First-principles data

## thortveitite-type Sc2Ge2O7 (C2/m)
r²SCAN results
V/N: 12.6 Å^3/atom

## Au1 Ir1 Ni1 Ta1 (I-4m2, No. 119)
LDA results
calculated bandgap: 0.00 eV

## ZnGa2STe2Se (P1)
r²SCAN results
average high-frequency dielectric constant: 7.577
static refractive index n(0) averaged over directions: 2.753

## RhPtAl2 (Cmmm)
SevenNet-0 (machine-learned potential) results
remark: doubtful: it relaxed to a cell whose proportions differ from the given one's by over 8%
lowest optical phonon frequency at Γ (imaginary shown as negative): 76.68 cm-1

## F4 Mg1 Rb1 Tl1 (I4mm, No. 107), (001) plane strained biaxially by -2.4%
GGA-PBEsol results
calculated minimum vertical band gap: 3.946 eV

## Ta1 Ti1 (P4/mmm, No. 123)
r²SCAN results
V/N: 17.4 Å^3/atom

## ordered GaTe0.75Se0.25 (Pm, No. 6)
PET-OMat-S+D3(BJ) (machine-learned potential) results
V/N: 28.5 Å^3/atom

## ordered AlP0.125As0.875 (R3m, No. 160)
r²SCAN results
V/N: 22.6 Å^3/atom

## N4 V3 Zr3 (R32, No. 155)
SG4 results
formation enthalpy: -1.24 eV atom⁻¹

## Mo1 Ta2 Ti1 (F-43m, No. 216)
AM05 results
mean density of states in a window of roughly ±0.2 eV centred on EF: 1.502 states/eV per atom
mean carrier speed at the Fermi energy: 4.555 10⁵ m/s

## S4 Se2 Ti1 V2 (P-3m1, No. 164)
HSE results
net magnetization: 0.22 Bohr magnetons per atom

## Al3NP2 (P-4m2), +1.5% uniaxial strain along [001]
r²SCAN results
strain energy: 1.031 meV atom⁻¹
longitudinal stress in uniaxial tension (+) or compression (−): 1.428 GPa

## ordered BeMgSe0.5Te1.5 (P-4m2, No. 115)
LDA results
calculated minimum vertical band gap: 1.815 eV

## ordered InAl0.5Ga0.5Se3 (P1, No. 1)
HSE results
V/N: 28.0 Å^3/atom

## Cd2 Hg4 S1 Te5 (P3m1, No. 156), +1.5% strain applied along the [1-100] axis
Stillinger-Weber (force field) results
strain energy: 1.096 meV atom⁻¹
longitudinal stress in uniaxial tension (+) or compression (−): 0.735 GPa

## SnPtS4 (P-3m1)
SevenNet-0+D3(BJ) (machine-learned potential) results
C44: 13.20 GPa
Poisson's ratio from the Hill-averaged bulk and shear moduli: 0.319

## L12 titanium trialuminide, +4.5% [110]/[001] shear strain
optB86b-vdW results
calculated bandgap: 0.00 eV
expt.: unstrained TiAl3 (phase not stated): band gap 0 eV (metallic, no gap)

## Pt1 Rb2 Se2 (Immm, No. 71)
PET-OMat-S (machine-learned potential) results
remark: without LO-TO splitting
highest-frequency Γ mode without LO–TO splitting: 203 cm-1

## Cd1 Se2 Te1 Zn2 (P3m1, No. 156)
PET-OMAD-S (machine-learned potential) results
K0: 51 GPa

## ordered In0.2Al0.8P (Imm2, No. 44), +4.5% [100]/[001] shear strain
GW (G₀W₀@r²SCAN) results
calculated minimum vertical band gap: 2.201 eV

## L12 TaRh3 (Pm-3m)
GGA-PBEsol results
remark: without LO-TO splitting
highest-frequency Γ mode without LO–TO splitting: 227 cm-1

## Ba1 Pt1 Te1 (P6_3/mmc, No. 194)
r²SCAN results
lowest optical phonon frequency at Γ (imaginary shown as negative): 44.73 cm-1

## Cu1 Ir1 W2 (I4/mmm, No. 139)
MACE-MPA-0 (machine-learned potential) results
K0: 330 GPa

## Hf2GaSi3 (R-3m)
optB88-vdW results
mean density of states in a window of roughly ±0.2 eV centred on EF: 0.519 states/eV per atom

## Hf1 Pd5 Zn1 (P4/mmm, No. 123)
PET-OMat-S (machine-learned potential) results
K0: 135 GPa

## Mn3 Te4 Zn1 (R3m, No. 160)
r²SCAN results
remark: not the ground state
me*: 2.80 m_0

## L10 VIr (P4/mmm)
GGA-PBEsol results
lowest optical phonon frequency at Γ (imaginary shown as negative): 179.9 cm-1

## ordered BaS0.5Te0.5 (R3m, No. 160)
GGA-PBEsol results
remark: without LO-TO splitting
highest-frequency Γ mode without LO–TO splitting: 202 cm-1

## Ge1 Pt2 (P6_3/mmc, No. 194)
r²SCAN+rVV10 results
mean density of states in a window of roughly ±0.2 eV centred on EF: 0.443 states/eV per atom

## Ag1 In2 Li1 Se4 (I-4, No. 82)
WC results
calculated bandgap: 0.73 eV

## Re1 S5 Te1 W2 (Cm, No. 8)
r²SCAN+D3(BJ) results
V/N: 19.3 Å^3/atom

## As2 Cd1 In2 P2 Si1 (Fmm2, No. 42)
r²SCAN results
me*: 0.08 m_0